{"formula": "4H-silicon carbide", "sg": "P63mc", "case": "substitutional Te on the C site, 4H, C(k) site, q = +2", "xc": "HSE06", "remark": "from a small supercell, whose images affect the defect strongly", "distance from Te to Si (the 3 nearest Si) [Å]": 2.32, "stretching force constant between Te and Si (the 3 nearest Si) [eV/Å²]": 16.4, "distance from Te to Si (the 4th nearest Si) [Å]": 2.36, "stretching force constant between Te and Si (the 4th nearest Si) [eV/Å²]": 13.1}